Rb<sub>2</sub>AsSnH (P2<sub>1</sub>/m) by HSE12 → calculated smallest direct gap 1.261 eV
Ba2TiPbO6 (P4/mmm), on the lattice of Ba2TiRuO6 by DFT-HSE06 → calculated smallest direct gap 2.847 eV
Pb2SeBr2 (R-3m), -3.6% uniaxial strain along [1-100] by r2SCAN+rVV10 → calculated smallest direct gap 1.712 eV
C7H5N (Pc) by HSE06+D3 → calculated smallest direct gap 4.651 eV